P63/mmc MoS2(0001) on Fm-3m Li2O(111) / r2SCAN+rVV10 with HSE06 band edges / valence offset (film less substrate): -0.0754 eV / conduction offset (film less substrate): -5.30 eV
KCl(100) (Fm3̄m)/LiF(100) (Fm3̄m) heterointerface / r2SCAN+rVV10 with HSE06 band edges / valence offset (film less substrate): 1.90 eV / conduction offset (film less substrate): -3.36 eV
Fm-3m NaCl(100) on Cmc21 Bi2GeO5(110), fit 2 / r2SCAN+rVV10 with HSE06 band edges / valence offset (film less substrate): -0.875 eV / conduction offset (film less substrate): 2.28 eV
HfS₂(0001) (P3̄m1)/MoTe₂(0001) (P6₃/mmc) heterointerface / r2SCAN+rVV10 with HSE06 band edges / valence offset (film less substrate): -1.05 eV / conduction offset (film less substrate): -0.410 eV
Nd₂O₃(011̄1) (P3̄m1)/PbTi₃O₇(001) (P2₁/m) heterointerface, fit 4 / r2SCAN+rVV10 with HSE06 band edges (remark: 4f levels left out) / valence offset (film less substrate): -0.873 eV / conduction offset (film less substrate): 1.11 eV
F-43m CdSe(110) on P4/nmm LaOBr(001) / r2SCAN+rVV10 with HSE06 band edges / valence offset (film less substrate): 1.65 eV / conduction offset (film less substrate): -1.98 eV
SrSnO₃(001) (Pnma)/SnO₂(100) (P4₂/mnm) heterointerface / r2SCAN+rVV10 with HSE06 band edges / valence offset (film less substrate): -0.335 eV / conduction offset (film less substrate): 0.386 eV
PbTe(100) (Fm3̄m)/In₂O₃(100) (Ia3̄) heterointerface / r2SCAN+rVV10 with HSE06 band edges / valence offset (film less substrate): 2.66 eV / conduction offset (film less substrate): 0.447 eV
Fm-3m BaF2(110) on P2/c InNbO4(110), fit 2 / r2SCAN+rVV10 with HSE06 band edges / valence offset (film less substrate): -2.23 eV / conduction offset (film less substrate): 1.73 eV
Fm-3m CaO(100) on C2/m In2Ge2O7(110), fit 2 / r2SCAN+rVV10 with HSE06 band edges / valence offset (film less substrate): 1.19 eV / conduction offset (film less substrate): 2.63 eV
Fm-3m LiCl(100) on P-3m1 BaMg2Bi2(0001) / r2SCAN+rVV10 with HSE06 band edges / valence offset (film less substrate): -4.87 eV / conduction offset (film less substrate): 2.45 eV
CaO(100) (Fm3̄m)/BAs(100) (F4̄3m) heterointerface / r2SCAN+rVV10 with HSE06 band edges / valence offset (film less substrate): -3.42 eV / conduction offset (film less substrate): 0.136 eV
Na₂O(110) (Fm3̄m)/WO₃(001) (P4/nmm) heterointerface / r2SCAN+rVV10 with HSE06 band edges / valence offset (film less substrate): 1.15 eV / conduction offset (film less substrate): 3.07 eV
P63mc InN(10-10) on Pn-3m Cu2O(111) / r2SCAN+rVV10 with HSE06 band edges / valence offset (film less substrate): -0.358 eV / conduction offset (film less substrate): -1.63 eV
F-43m CuBr(110) on P-4m2 AlGaAs2(100) [zincblende (110)] / r2SCAN+rVV10 with HSE06 band edges / valence offset (film less substrate): -0.688 eV / conduction offset (film less substrate): -0.251 eV
HgCdTe₂(001) (P4̄m2) [zincblende (100)]/HfO₂(111̄) (P2₁/c) heterointerface / r2SCAN+rVV10 with HSE06 band edges / valence offset (film less substrate): 2.89 eV / conduction offset (film less substrate): -2.34 eV
MnF₂(110) (P4₂/mnm)/MgSiAs₂(110) (I4̄2d) heterointerface / r2SCAN+rVV10 with HSE06 band edges / valence offset (film less substrate): -1.72 eV / conduction offset (film less substrate): 1.34 eV
Ge(110) (Fd3̄m)/OsSi(110) (P2₁3) heterointerface / r2SCAN+rVV10 with HSE06 band edges / valence offset (film less substrate): 0.136 eV / conduction offset (film less substrate): 0.0128 eV
KMgF₃(100) (Pm3̄m)/K₂MgH₄(001) (I4/mmm) heterointerface / r2SCAN+rVV10 with HSE06 band edges / valence offset (film less substrate): -4.08 eV / conduction offset (film less substrate): 1.11 eV
PbTiO₃(100) (Pm3̄m)/SrWO₄(001) (I4₁/a) heterointerface / r2SCAN+rVV10 with HSE06 band edges / valence offset (film less substrate): 2.69 eV / conduction offset (film less substrate): -0.552 eV
GaAs(100) (F4̄3m)/Ba₃MgNb₂O₉(011̄1) (P3̄m1) heterointerface, fit 3 / r2SCAN+rVV10 with HSE06 band edges / valence offset (film less substrate): 2.99 eV / conduction offset (film less substrate): 0.0411 eV
CdSe(110) (F4̄3m)/CaPtO₃(110) (Cmcm) heterointerface / r2SCAN+rVV10 with HSE06 band edges / valence offset (film less substrate): -0.372 eV / conduction offset (film less substrate): -2.09 eV
P4/nmm SnO(001) on Pm-3m SrTiO3(100) / r2SCAN+rVV10 with HSE06 band edges / valence offset (film less substrate): 1.80 eV / conduction offset (film less substrate): -1.29 eV
Si₃N₄(112̄0) (P6₃/m)/CuBS₂(101) (I4̄2d) heterointerface / r2SCAN+rVV10 with HSE06 band edges / valence offset (film less substrate): -1.61 eV / conduction offset (film less substrate): 1.44 eV